SevenNet-0 (machine-learned potential) predicts that a neutral Cu vacancy (8-fold site) in Ba2NaAgCu2O4 in P-1 (30-atom cell, from the pure elements) has a defect formation energy of 0.79 eV.
PW91 predicts that neutral interstitial As in InAlAsBi in Pm, No. 6 (vs. pure elements, 32 atoms/cell) (remark: doubtful: it includes the strain energy of another functional's geometry) has a defect formation energy of 1.46 eV.
DFT (PBEsol) gives a neutral Mg vacancy in MgCdZnO3 in Cm (under +1% of biaxial strain in the (11-20) plane, 24-atom cell, from the pure elements) a defect formation energy of 7.46 eV.
DFT (PBEsol) predicts that a neutral B vacancy in YNi2B2C in I4/mmm (30-atom cell, from the pure elements) has a defect formation energy of 2.31 eV.
PET-OMat-S (machine-learned potential) predicts that a neutral vacant Ta site in Ta2V3Mn in R-3m, No. 166 (vs. pure elements, 24 atoms/cell) has a defect formation energy of 4.78 eV.
DFT (r2SCAN) gives a neutral vacant Ga site (site 4 of 4) in Ga4Al4P3As5 in Pm, No. 6 (vs. pure elements, 32 atoms/cell) (remark: doubtful: it includes the strain energy of another functional's geometry) a defect formation energy of 4.41 eV.
DFT-LDA gives a neutral N interstitial in Y3ScIn2N6 in Pmmm (24-atom cell, from the pure elements) (remark: doubtful: it includes the strain energy of another functional's geometry) a defect formation energy of 0.37 eV.
DFT (PBE) gives a neutral vacant Se site (site 2 of 5) in Pt4S3Se5 in P3m1, No. 156 (vs. pure elements, 36 atoms/cell) (remark: doubtful: it includes the strain energy of another functional's geometry) a defect formation energy of 1.42 eV.